Computed values

Calculations on the pre-reaction adduct of MoOF4 with Si(NH2)(OSiH3)3 on the gas-phase route to MoO(NHSi(OSiH3)3)F3 + HF (singlet; second reactant: a molecular model of an amino group on oxide; surface modeled: silicon oxynitride) with r2SCAN-D4//ωB97X-D3(BJ) (remark: not checked against measurements) yield a relative enthalpy at 298 K (vs. separated reactants) of -86.5 kJ mol⁻¹.
With r2SCAN-D4//ωB97X-D3(BJ), we obtain for the MoCl4···CH3OH precursor complex on the gas-phase protolysis pathway to Mo(CH3O)Cl3 + HCl (2S+1 = 3) (remark: not checked against measurements) a relative enthalpy at 298 K (vs. separated reactants) of -71.6 kJ mol⁻¹.
With PBE0-D3(BJ)//ωB97X-D3(BJ), we obtain for an intermediate of the gas-phase reaction SiCl3(CH2CH2CH3) + Si(NH2)4 → SiCl2(NH2)(CH2CH2CH3) + SiCl(NH2)3 (singlet, whose only reacting bonds are the old Si-N and the new Si-N, off the path; second reactant: a molecular model of an amino group; surface modeled: silicon nitride) (remark: not checked against measurements) a relative enthalpy at 298 K (vs. separated reactants) of -8.0 kJ mol⁻¹.
With ωB97M-V//ωB97X-D3(BJ), we obtain for the product complex of the gas-phase silylation Ru(CH3)Cp(CO)2 + SiH4 → Ru(SiH3)(CH3)(CO)2 + CpH (singlet) (remark: not checked against measurements) a relative enthalpy at 298 K (vs. separated reactants) of 46.3 kJ mol⁻¹.